First-principles data

HSE06@PBE gives GaN [P63/mmc] a calculated band-gap energy of 2.49 eV. When GaN (phase not stated) is measured, the band gap is 3.5 eV (direct, at low temperature).

hybrid DFT (HSE06) predicts that CdHg3Zn2Se6 [#156] has a calculated band-gap energy of 0.60 eV.

HSE06@PBE gives layered lithium niobite (biaxially strained by +1% in the (0001) plane, cell otherwise fixed) a calculated band-gap energy of 2.30 eV.

DFT (r2SCAN) gives Ni4GeSi3 [#6] (+2% [010] uniaxial strain) a calculated band-gap energy of 0.00 eV.

PBE+D3(BJ) predicts that 1T-hafnium diselenide [#164] (pressure: 2 GPa) has a calculated band-gap energy of 0.00 eV. In the lab, HfSe2 (P-3m1) at ambient pressure shows a band gap of 1.13 eV.

LDA (VWN) predicts that WC-type tantalum nitride has a calculated band-gap energy of 0.00 eV. Experimentally, TaN (ε, hexagonal, P-62m) has a band gap of 0 eV (a metal, no gap).

DFT-PBEsol gives Zn5S3Se2 [R3m] (+3% shear strain between [11-20] and [1-100]) a calculated band-gap energy of 1.32 eV.

PBE+D3(BJ) gives TaNbO2S2 [#8] a calculated band-gap energy of 0.00 eV.

DFT (r2SCAN) predicts that ScBa2NbO6 [#123] has a calculated band-gap energy of 0.89 eV.

PW91+U predicts that ZnCdNi4O8 [#216] (treated as non-magnetic) has a calculated band-gap energy of 0.00 eV.

B3PW91 gives InGaP2 [P3m1] a calculated band-gap energy of 1.73 eV. In experiments on InGaP2 (phase not stated), the band gap is 1.83 eV (p-type layer in tandem cell).

HSE06@PBE gives PAsO4 [#62] (biaxially strained by -3% in the (100) plane, cell otherwise fixed) a calculated band-gap energy of 6.44 eV.

TPSS predicts that CuAu-type IrNb has a calculated band-gap energy of 0.00 eV. In experiments on IrNb (phase not stated), the band gap is 0 eV (a metal, no gap).

DFT-PBEsol predicts that AuLi2Cl3 [Cmcm] has a calculated band-gap energy of 1.70 eV.

r2SCAN+rVV10 predicts that Hf2GeTiO8 [#115] has a calculated band-gap energy of 1.74 eV.

DFT-PBE gives A15 V3Pb [#223] (+1.6% axial strain along [111] at fixed cross-section) a calculated band-gap energy of 0.00 eV. As measured, unstrained V3Pb (A15, Pm-3n) has a band gap of 0 eV (a metal, no gap).